DFT results

Within HISS, O interstitial near the amorphous HfO2/amorphous In3GaZn2O8 interface (located 0.5 Å from interface 2 within a-In3GaZn2O8, at q = 0 bonded to 1 Hf + 1 O + 2 Zn, at q = -2 bonded to 2 Hf + 1 Zn) (remark: one site in one model; a metastable level in HSE06; includes a wider rearrangement of the stack; the defect moves or rebonds away from this site; the same calculation in HSE06 missed its lab check) is found to have an E(-1/-2) − EV, with EV of amorphous In3GaZn2O8 of 1.49 eV. O interstitial near the amorphous Al2O3/amorphous In3GaZn2O8 interface (amorphous In3GaZn2O8 side of interface no. 1, distance 2.8 Å, bonding environment (1 In, 1 O, 1 Zn) for q = +2 and (1 Al, 2 In, 1 Zn) for q = -2) was studied in TASK (remark: one site in one model; the glass itself may hold the carrier; not converged with the cell's size; its depth differs with its charge; the same calculation in HSE06 missed its lab check), where its E(0/-2) − EV, with EV of amorphous In3GaZn2O8 equals 0.48 eV.